Mg2Zn2SeTe3 (Cm) / LDA (remark: doubtful: it includes the strain energy of another functional's geometry) / formation energy per atom -0.7 eV/atom
Al4InP3Se3 (Pmm2) / AM05 / calculated min. direct gap 1.322 eV
Hf2PtAu (Cmmm) / HSE06 / calculated band gap 0.0 eV
rubidium scandium telluride RbScTe2 (P6_3/mmc) / PBEsol / min. optical phonon freq. at Γ (imag. as negative) 32.13 cm-1 / direction-averaged optical dielectric constant 8.399 / mean long-wavelength refractive index 2.898
HfTi2Pt9 intermetallic (P-3m1) / HSE06 / calculated band gap 0.0 eV
TiNi2Al intermetallic (P4/mmm) / optB86b-vdW (remark: doubtful: it includes the strain energy of another functional's geometry) / formation energy per atom -0.5 eV/atom
vanadium molybdenum silicide V3MoSi2 (Fmm2) / vdW-DF3-opt2 / mean density of states in a window of roughly ±0.2 eV centred on EF 1.072 states/eV per atom
RbMgAgTe2 (I-4m2), +1% uniaxial strain along [001] / HSE06 / calculated band gap 2.3 eV